crystal; space group; observed; method; result
Pb3GeTe4; P4/mmm; -; DFT-HSE06; calculated least direct gap 0.91 eV
Ba3TaP3O; Pnma; -; DFT-HSE06; calculated least direct gap 1.78 eV
ZnBeGe2N4; Pc; -; DFT-HSE06; calculated least direct gap 3.99 eV
hübnerite (MnWO4); -; -; DFT-HSE06; "calculated least direct gap 3.23 eV; calculated band gap with spin-orbit coupling 3.12 eV"
ordered Mg0.8Zn0.2Se; R3m; -; HSEsol; "calculated least direct gap 2.95 eV; calculated band gap with spin-orbit coupling 2.81 eV; density 3.68 g/cm³; energy above competing phases 34 meV/atom"
Ca3N2; Ia-3; band gap 1.55 eV (α, anti-bixbyite); DFT-HSE06; calculated least direct gap 2.09 eV
Zn3Mn9O16; P-4m2; -; DFT-HSE06; calculated least direct gap 2.78 eV
2H-CuAlO2; P63/mmc; -; DFT-HSE06; calculated least direct gap 3.94 eV